Calculated properties

compound	method	remark	φ_Bn [eV]	φ_Bp [eV]
Cu(110) contact to ML antimonene	r²SCAN+rVV10 with HSE06 band edges	this method failed a lab check: a barrier's change between two contacts, against spectra	0.632	0.838
Hf₂S(0001)/ZnPdF₆(0001) stack	r²SCAN+rVV10 with HSE06 band edges	this method failed a lab check: a barrier's change between two metals on one substrate	0.416	3.49